- near-interface Si dangling bond (back bonds: 2 N, 1 O) in Si₄O₅N₂ on Si(001), 4.1 Å into the amorphous Si4O5N2 from interface 1, total charge 0, reaction: Si-H → bare Si + H on a nearby anion: DFT-HSE06 (remark: one path at one site in one model; an end point may not be fully relaxed; more than one step, with one saddle converged; not checked against measurements) reverse barrier 1.43 eV
- an O vacancy near the interface of amorphous HfO2 on monolayer WSe2, 2.0 Å into the amorphous HfO2 from interface 1, total charge +2, reaction: H in the O vacancy + H on a nearby anion → the vacancy + H2: HSE06+D3(BJ) (remark: one path at one site in one model; an end point may not be fully relaxed; not checked against measurements) reverse barrier 0.26 eV
- Si(100)-(2×1), with one Cl on each dimer atom, etch step (*Ge)SiCl3 + Cl(g) → *Ge• + SiCl4(g) (Cl• breaking the last Si-Ge back bond, from the Si side; once the site has reacted with 2 Cl2; Ge in place of three of the site's Si neighbours), 1.18 nm² cell: RPBE//r2SCAN+rVV10 (remark: r2SCAN+rVV10 missed its lab check on barriers; a lower path may exist; includes the strain of a crowded layer; other bonds change too; semilocal DFT tends to lower or remove radicals' barriers) reverse barrier (from the adsorbed products) 5.95 eV
- hydroxylated α-cristobalite SiO₂(101) surface with a single-silanol density of 4.9 OH/nm², etch step (*NH)2(*O)SiF + HF(g) + HF(g) → (*NH)(*O)SiF2···*NH2 + HF(g) (HF adding across the Si-N back bond, with a second HF as the proton's relay; NH in place of two of the site's O neighbours), lateral cell area of 1.63 nm²: rev-vdW-DF2//r2SCAN+rVV10 (remark: r2SCAN+rVV10 missed its lab check on barriers; a higher saddle may lie on the way; the saddle covers only a later part of the step; the saddle covers only part of the step) reverse barrier (from the adsorbed products) 0.28 eV